Simulation summary

ωB97M(2)//PBE0-D3(BJ) predicts that the gas-phase reaction ZrCl3(OAc) → ZrCl3 + OAc (remark: not checked against measurements) has a bond dissociation enthalpy at 298 K of 518.3 kJ/mol.
CCSD(T)//ωB97X-D3(BJ) predicts that gaseous GaCl2(OH) (name: dichloro(hydroxo)gallium) (remark: not checked against measurements) has a vertical ionization energy of 12.04 eV, an adiabatic ionization energy of 11.36 eV, a vertical electron affinity of 0.29 eV, an adiabatic electron affinity of 1.46 eV and an anion vertical detachment energy of 2.87 eV.
DFT-LDA gives the tetragonal (P42/nmc) phase of Hf0.5Zr0.5O2 doped with Zn on 9.38% of cation sites, with 4.69% of the O sites vacant for charge compensation (no applied stress, one SQS realization with cell contents Zr15Hf14Zn3O61) (remark: not checked against measurements; the tetragonal cell is distorted, and is tetragonal only on average) a shortest edge of the pseudocubic cell of 5.012 Å, a middle edge of the pseudocubic cell of 5.061 Å and a longest edge of the pseudocubic cell of 5.071 Å.
HSE06 + Boltzmann transport with a constant relaxation time gives skutterudite NiP3 (cell and coordinates from the r²SCAN meta-GGA) (remark: the same calculation in r2SCAN missed its lab check on Hall coefficients for a constant mean free path) an ordinary weak-field Hall coefficient at 295 K (negative if electron-like) of 3.84 ×10⁻¹⁰ m³/C.
ωB97M-V/SMD//B3LYP-D4 with 12 explicit outer waters plus a DLPNO-CCSD(T) correction found without them predicts that the aqueous-phase association [VO(OH)3] + C2H2O4 ⇌ [VO(C2O4)(OH)(H2O)2] (ligand, in any protonation state: oxalate) (remark: not checked against measurements, and ωB97M-V/SMD's mean absolute error on binding constants is 1.8 log units; a large T1 diagnostic) has a log10 of the equilibrium constant at 25 °C of 7.6.
rev-vdW-DF2 gives one chlorine atom incorporated on the nickel sublattice of NiSi2 at 3.8 Å below the silicon-terminated (111) face (relaxed Cl position: off-site) (remark: this method missed its lab check on pure metals) a substitution energy (Cl taken from gaseous HCl minus ½ H2, Ni returned to ferromagnetic solid Ni) of 5.10 eV.
LAK on r2SCAN geometries gives an In atom (bonded to 5 O at 2.06 to 2.30 Å) in amorphous In-Ga-Zn oxide (In:Ga:Zn = 1:1:2) (defect-free, quenched sample 6) (remark: such values missed their lab check, which had only other elements; a learned potential made the glass) a quadrupole coupling C_Q of ¹¹⁵In of -138 MHz.
GGA-PBEsol predicts that the band of the O-H stretch of OH bonded to Hf (the highest in wavenumber of 3 such; one mode per cell) at the reacting site before the step Hf-O-H* + ZrCl4 → Hf-O-ZrCl3* + HCl (earlier: HfCl4 binds at O-H and loses Cl as HCl, then H2O replaces the grafted group's Cl with OH, releasing HCl (three times)) on (101)-oriented alpha-cristobalite SiO2 with 4.9 Q3 Si-OH surface sites per nm² (in-plane cell area of 1.6 nm²) (remark: not checked against measurements) has an infrared intensity (per cell, field normal to the surface) of 110 km/mol.